DFT results

amorphous InGaZnO4 with a low mass density of 4.75 g cm⁻³, In atom (bonded to 5 O at 2.05 to 2.20 Å), quenched, defect-free, sample ID 7; HSE06 on r2SCAN geometries (remark: such values missed their lab check, which had only other elements; a learned potential made the glass); quadrupole coupling C_Q of ¹¹⁵In: 383 MHz